Computed values

- second transition state in the aqueous oxidation of the Si-H bond of Si(SiH3)3-H (a cluster model of silicon) by HO2⁻, no further explicit waters, etchant at 1 mol/L, multistep oxidation; at this point: H-O forms, Si-H breaks and O-O breaks: ωB97M-V/SMD//B3LYP-D4 (remark: probably too high, as this functional overestimates saddles with a long O-O bond) Wiberg bond index of the Si–H bond to the leaving group 0.54, q_IAO(central Si) 0.43 e, intrinsic atomic orbital (IAO) charge of the departing hydrogen -0.08 e
- the second transition state in the aqueous oxidation of the Si-H bond of Si(SiH3)2(OH)-H (a cluster model of silicon) by H2O2 with NH3, 3 further explicit waters, etchant at 1 mol/L, its parts already together, multistep oxidation; at this point: H-O forms, Si-H breaks and O-O breaks: ωB97M-V/SMD//B3LYP-D4 Wiberg bond index of the Si–H bond to the leaving group 0.60, q_IAO(central Si) 0.93 e, intrinsic atomic orbital (IAO) charge of the departing hydrogen -0.14 e
- intermediate in the aqueous cleavage of the Si-H bond of Si(SiH3)3-H (a cluster model of silicon) by F⁻, 6 further explicit waters, etchant at 1 mol/L, associative path; at this point: adduct: ωB97M-V/SMD//B3LYP-D4 Wiberg bond index of the Si–H bond to the leaving group 0.90, q_IAO(central Si) 0.34 e, intrinsic atomic orbital (IAO) charge of the departing hydrogen -0.15 e, WBI(Si–F, new bond) 0.27
- first transition state in the aqueous oxidation of the Si-H bond of SiH2(GeH3)-H (a cluster model of SiGe) by ClO⁻, 3 further explicit waters, etchant at 1 mol/L, multistep oxidation; at this point: Si-O forms: ωB97M-V/SMD//B3LYP-D4 Wiberg bond index of the Si–H bond to the leaving group 0.85, q_IAO(central Si) 0.50 e, intrinsic atomic orbital (IAO) charge of the departing hydrogen -0.23 e, WBI of the forming Si–O bond 0.19
- second transition state in the aqueous cleavage of the Si-H bond of SiH(SiH3)(OH)-H (a cluster model of silicon) by OH⁻, 3 further explicit waters, etchant at 1 mol/L, associative path; at this point: Si-H breaks: ωB97M-V/SMD//B3LYP-D4 Wiberg bond index of the Si–H bond to the leaving group 0.23, q_IAO(central Si) 1.14 e, intrinsic atomic orbital (IAO) charge of the departing hydrogen -0.43 e
- intermediate in the aqueous cleavage of the Si-H bond of Si(SiH3)(OH)2-H (a cluster model of silicon) by HF2⁻ with NH4⁺, 3 further explicit waters, etchant at 1 mol/L, its parts already together, associative path; at this point: adduct: ωB97M-V/SMD//B3LYP-D4 Wiberg bond index of the Si–H bond to the leaving group 0.85, q_IAO(central Si) 1.25 e, intrinsic atomic orbital (IAO) charge of the departing hydrogen -0.23 e, WBI(Si–F, new bond) 0.37
- intermediate in the aqueous cleavage of the Si-H bond of Si(GeH3)3-H (a cluster model of SiGe) by NH2O⁻, 3 further explicit waters, etchant at 1 mol/L, associative path; at this point: adduct: ωB97M-V/SMD//B3LYP-D4 Wiberg bond index of the Si–H bond to the leaving group 0.88, q_IAO(central Si) 0.46 e, intrinsic atomic orbital (IAO) charge of the departing hydrogen -0.16 e, WBI(Si–O, new bond) 0.39